{"formula": "Ga2CrMoO6", "sg": "C2/c", "case": "at 300 K", "xc": "r2SCAN+U", "lattice thermal conductivity (κl) along [100] [W/m-K]": 20, "b-direction phonon thermal conductivity kph [W/m-K]": 25, "κL along c [W/m-K]": 32}
{"formula": "CsMgH₃", "sg": "R3̄m", "case": "at 300 K", "xc": "r2SCAN", "lattice thermal conductivity [W/m-K]": 4.6, "isotope-pure lattice thermal conductivity (LTC) [W/m-K]": 4.7, "lattice thermal conductivity κL for 100 nm grains [W/m-K]": 2.6, "lattice thermal diffusivity [mm²/s]": 3.3, "ρc_v [MJ/(m³ K)]": 1.42, "specific-heat-weighted anharmonic phonon linewidth in percent of frequency": 3.0}
{"formula": "Rb₄La₃CeSe₈", "sg": "R3̄m", "case": "at 600 K", "xc": "r2SCAN+rVV10", "lattice thermal conductivity [W/m-K]": 1.4, "isotope-pure lattice thermal conductivity (LTC) [W/m-K]": 1.4, "lattice thermal conductivity κL for 100 nm grains [W/m-K]": 1.2, "lattice thermal diffusivity [mm²/s]": 1.2, "ρc_v [MJ/(m³ K)]": 1.23, "specific-heat-weighted anharmonic phonon linewidth in percent of frequency": 3.3}
{"formula": "AlTe", "sg": "C2/m", "case": "at 600 K", "xc": "r2SCAN+rVV10", "lattice thermal conductivity (κl) along [100] [W/m-K]": 0.96, "b-direction phonon thermal conductivity kph [W/m-K]": 5.4, "κL along c [W/m-K]": 1.2}
{"formula": "CaLaAgTe₂Se", "sg": "Cmcm", "case": "at 300 K", "xc": "r2SCAN+rVV10", "lattice thermal conductivity (κl) along [100] [W/m-K]": 1.3, "b-direction phonon thermal conductivity kph [W/m-K]": 0.70, "κL along c [W/m-K]": 0.72}
{"formula": "LaCr₃(BO₃)₄", "sg": "R32", "case": "at 600 K", "xc": "r2SCAN+U", "lattice thermal conductivity [W/m-K]": 4.1, "isotope-pure lattice thermal conductivity (LTC) [W/m-K]": 4.1, "lattice thermal conductivity κL for 100 nm grains [W/m-K]": 3.5, "lattice thermal diffusivity [mm²/s]": 1.2, "ρc_v [MJ/(m³ K)]": 3.48, "specific-heat-weighted anharmonic phonon linewidth in percent of frequency": 2.3}
{"formula": "sulvanite-type Cu₃TaTe₄", "case": "at 300 K", "xc": "r2SCAN+rVV10", "lattice thermal conductivity [W/m-K]": 5.0, "isotope-pure lattice thermal conductivity (LTC) [W/m-K]": 5.1, "lattice thermal conductivity κL for 100 nm grains [W/m-K]": 2.6, "lattice thermal diffusivity [mm²/s]": 3.2, "ρc_v [MJ/(m³ K)]": 1.55, "specific-heat-weighted anharmonic phonon linewidth in percent of frequency": 1.1}
{"formula": "CrSbS₃", "sg": "Pnma", "case": "at 600 K", "xc": "r2SCAN+rVV10", "lattice thermal conductivity [W/m-K]": 2.0, "isotope-pure lattice thermal conductivity (LTC) [W/m-K]": 2.0, "lattice thermal conductivity κL for 100 nm grains [W/m-K]": 1.7, "lattice thermal diffusivity [mm²/s]": 1.0, "ρc_v [MJ/(m³ K)]": 1.98, "specific-heat-weighted anharmonic phonon linewidth in percent of frequency": 3.7}
{"formula": "MgSi(BO₃)₂", "sg": "R3̄", "case": "at 600 K", "xc": "r2SCAN", "lattice thermal conductivity (κl) along [100] [W/m-K]": 14, "b-direction phonon thermal conductivity kph [W/m-K]": 14, "κL along c [W/m-K]": 7.5}
{"formula": "ZnInCrS₄", "sg": "Imma", "case": "at 600 K", "xc": "r2SCAN", "lattice thermal conductivity (κl) along [100] [W/m-K]": 4.3, "b-direction phonon thermal conductivity kph [W/m-K]": 3.5, "κL along c [W/m-K]": 3.7}
{"formula": "Li₃Ni₂SbO₆", "sg": "C2/m", "case": "at 300 K", "xc": "r2SCAN+U", "lattice thermal conductivity [W/m-K]": 4.8, "isotope-pure lattice thermal conductivity (LTC) [W/m-K]": 4.8, "lattice thermal conductivity κL for 100 nm grains [W/m-K]": 3.5, "lattice thermal diffusivity [mm²/s]": 1.4, "ρc_v [MJ/(m³ K)]": 3.42, "specific-heat-weighted anharmonic phonon linewidth in percent of frequency": 4.8}
{"formula": "RbDyS₂", "sg": "R3̄m", "case": "at 600 K", "xc": "r2SCAN+rVV10", "lattice thermal conductivity (κl) along [100] [W/m-K]": 2.5, "b-direction phonon thermal conductivity kph [W/m-K]": 2.5, "κL along c [W/m-K]": 1.4}
{"formula": "half-Heusler CePdBi", "case": "at 600 K", "xc": "r2SCAN+rVV10", "lattice thermal conductivity [W/m-K]": 1.8, "isotope-pure lattice thermal conductivity (LTC) [W/m-K]": 1.8, "lattice thermal conductivity κL for 100 nm grains [W/m-K]": 1.5, "lattice thermal diffusivity [mm²/s]": 1.2, "ρc_v [MJ/(m³ K)]": 1.55, "specific-heat-weighted anharmonic phonon linewidth in percent of frequency": 2.5}
{"formula": "HgCdO₂", "sg": "C2/m", "case": "at 300 K", "xc": "r2SCAN", "lattice thermal conductivity (κl) along [100] [W/m-K]": 8.3, "b-direction phonon thermal conductivity kph [W/m-K]": 8.7, "κL along c [W/m-K]": 16}
{"formula": "Sr₄PdO₆", "sg": "R3̄c", "case": "at 600 K", "xc": "r2SCAN", "lattice thermal conductivity [W/m-K]": 2.1, "isotope-pure lattice thermal conductivity (LTC) [W/m-K]": 2.1, "lattice thermal conductivity κL for 100 nm grains [W/m-K]": 1.8, "lattice thermal diffusivity [mm²/s]": 0.77, "ρc_v [MJ/(m³ K)]": 2.68, "specific-heat-weighted anharmonic phonon linewidth in percent of frequency": 4.2}
{"formula": "AuScO₂", "sg": "R3̄m", "case": "at 300 K", "xc": "r2SCAN", "lattice thermal conductivity (κl) along [100] [W/m-K]": 15, "b-direction phonon thermal conductivity kph [W/m-K]": 15, "κL along c [W/m-K]": 22}
{"formula": "Zn3MnSe4", "sg": "I-42m", "case": "at 600 K", "xc": "r2SCAN", "lattice thermal conductivity (κl) along [100] [W/m-K]": 5.6, "b-direction phonon thermal conductivity kph [W/m-K]": 5.6, "κL along c [W/m-K]": 5.6}
{"formula": "Si2Te3", "sg": "P-31m", "case": "at 600 K", "xc": "r2SCAN+rVV10", "lattice thermal conductivity (κl) along [100] [W/m-K]": 2.3, "b-direction phonon thermal conductivity kph [W/m-K]": 2.3, "κL along c [W/m-K]": 0.53}
{"formula": "Pb₂Bi₂Te₅", "sg": "P3̄m1", "case": "at 300 K", "xc": "r2SCAN+rVV10", "lattice thermal conductivity [W/m-K]": 1.5, "isotope-pure lattice thermal conductivity (LTC) [W/m-K]": 1.5, "lattice thermal conductivity κL for 100 nm grains [W/m-K]": 1.2, "lattice thermal diffusivity [mm²/s]": 1.3, "ρc_v [MJ/(m³ K)]": 1.16, "specific-heat-weighted anharmonic phonon linewidth in percent of frequency": 1.6}
{"formula": "K₃Ho(PO₄)₂", "sg": "P2₁/m", "case": "at 600 K", "xc": "r2SCAN", "lattice thermal conductivity (κl) along [100] [W/m-K]": 0.73, "b-direction phonon thermal conductivity kph [W/m-K]": 1.1, "κL along c [W/m-K]": 0.98}
{"formula": "Y₂CBr₂", "sg": "R3̄m", "case": "at 600 K", "xc": "r2SCAN+rVV10", "lattice thermal conductivity [W/m-K]": 3.3, "isotope-pure lattice thermal conductivity (LTC) [W/m-K]": 3.3, "lattice thermal conductivity κL for 100 nm grains [W/m-K]": 2.6, "lattice thermal diffusivity [mm²/s]": 1.9, "ρc_v [MJ/(m³ K)]": 1.71, "specific-heat-weighted anharmonic phonon linewidth in percent of frequency": 4.0}
{"formula": "KLa₂NbO₆", "sg": "C2/m", "case": "at 300 K", "xc": "r2SCAN", "lattice thermal conductivity [W/m-K]": 3.9, "isotope-pure lattice thermal conductivity (LTC) [W/m-K]": 3.9, "lattice thermal conductivity κL for 100 nm grains [W/m-K]": 2.8, "lattice thermal diffusivity [mm²/s]": 1.8, "ρc_v [MJ/(m³ K)]": 2.14, "specific-heat-weighted anharmonic phonon linewidth in percent of frequency": 2.4}
{"formula": "Y₂ScSbO₇", "sg": "Imma", "case": "at 300 K", "xc": "r2SCAN", "lattice thermal conductivity (κl) along [100] [W/m-K]": 2.6, "b-direction phonon thermal conductivity kph [W/m-K]": 2.8, "κL along c [W/m-K]": 2.3}
{"formula": "GdCrTeO₆", "sg": "P3̄1c", "case": "at 300 K", "xc": "r2SCAN+U", "lattice thermal conductivity (κl) along [100] [W/m-K]": 11, "b-direction phonon thermal conductivity kph [W/m-K]": 11, "κL along c [W/m-K]": 8.9}